Calculated properties

[binary-encounter-Bethe (BEB) theory on Hartree-Fock orbitals with an ωB97M-V threshold] gaseous NbO(OH)(OiPr)2, name: hydroxodiisopropoxooxoniobium (remark: not checked against measurements): maximum total electron ionization cross section σ_max = 24.6 Å², electron energy at the ionization cross section maximum = 86 eV